Simulation summary

Formula & Space group & Functional & Result \\
\hline
Cu2Al3 & P-3m1 & DFT (r2SCAN) & one-dimensional rms displacement of Cu atoms at 298 K 0.085 Å; one-dimensional rms displacement of Al atoms at 298 K 0.088 Å \\
Be2SnGeP4 & I-4 & DFT (r2SCAN) & one-dimensional rms displacement of Be atoms at 298 K 0.089 Å; one-dimensional rms displacement of Sn atoms at 298 K 0.078 Å; one-dimensional rms displacement of Ge atoms at 298 K 0.076 Å; one-dimensional rms displacement of P atoms at 298 K 0.077 Å \\
GeAsP & P21 & r2SCAN+rVV10 & one-dimensional rms displacement of Ge atoms at 298 K 0.105 Å; one-dimensional rms displacement of As atoms at 298 K 0.106 Å; one-dimensional rms displacement of P atoms at 298 K 0.107 Å \\
Cd3Tl2Sb3 & C2/m & r2SCAN+rVV10 & one-dimensional rms displacement of Cd atoms at 298 K 0.162 Å; one-dimensional rms displacement of Tl atoms at 298 K 0.191 Å; one-dimensional rms displacement of Sb atoms at 298 K 0.137 Å \\
γ-Zn3(PO4)2 & - & DFT (r2SCAN) & one-dimensional rms displacement of Zn atoms at 298 K 0.100 Å; one-dimensional rms displacement of P atoms at 298 K 0.080 Å; one-dimensional rms displacement of O atoms at 298 K 0.104 Å \\
Ba2CuO2Br & R-3m & r2SCAN+rVV10 & one-dimensional rms displacement of Ba atoms at 298 K 0.112 Å; one-dimensional rms displacement of Cu atoms at 298 K 0.120 Å; one-dimensional rms displacement of O atoms at 298 K 0.123 Å; one-dimensional rms displacement of Br atoms at 298 K 0.131 Å \\
CaZn2(PO4)2 & P-1 & DFT (r2SCAN) & one-dimensional rms displacement of Ca atoms at 298 K 0.093 Å; one-dimensional rms displacement of Zn atoms at 298 K 0.099 Å; one-dimensional rms displacement of P atoms at 298 K 0.079 Å; one-dimensional rms displacement of O atoms at 298 K 0.105 Å \\
Ca2Ru2O7 & Ima2 & DFT (r2SCAN) & one-dimensional rms displacement of Ca atoms at 298 K 0.107 Å; one-dimensional rms displacement of Ru atoms at 298 K 0.056 Å; one-dimensional rms displacement of O atoms at 298 K 0.087 Å \\
Ho2O3 & C2/m & DFT (r2SCAN) & one-dimensional rms displacement of Ho atoms at 298 K 0.067 Å; one-dimensional rms displacement of O atoms at 298 K 0.081 Å \\
Ni20Al3B6 & Fm-3m & DFT (r2SCAN) & one-dimensional rms displacement of Ni atoms at 298 K 0.065 Å; one-dimensional rms displacement of Al atoms at 298 K 0.080 Å; one-dimensional rms displacement of B atoms at 298 K 0.071 Å \\
BaCa2P2 & P-3m1 & r2SCAN+rVV10 & one-dimensional rms displacement of Ba atoms at 298 K 0.107 Å; one-dimensional rms displacement of Ca atoms at 298 K 0.104 Å; one-dimensional rms displacement of P atoms at 298 K 0.101 Å \\
LaMg2Ni9 & R-3m & DFT (r2SCAN) & one-dimensional rms displacement of La atoms at 298 K 0.080 Å; one-dimensional rms displacement of Mg atoms at 298 K 0.089 Å; one-dimensional rms displacement of Ni atoms at 298 K 0.078 Å \\